Simulation summary

rhombohedral SnTiCd<sub>2</sub>O<sub>6</sub> (R3, no. 146) (ε<sub>biax</sub> = +2% in the (0001) plane, all other strains zero) was studied in r²SCAN (remark: doubtful), where its hole effective mass m<sub>h</sub>* harmonically averaged over directions equals 1.536 m_0.

Within WC, rhombohedral Cd<sub>3</sub>Cu<sub>2</sub>P<sub>10</sub> (R3m, no. 160) (uniaxial strain ε = -1% along [1-100]) (remark: doubtful) is found to have a conduction-band effective mass of 0.23 m_0.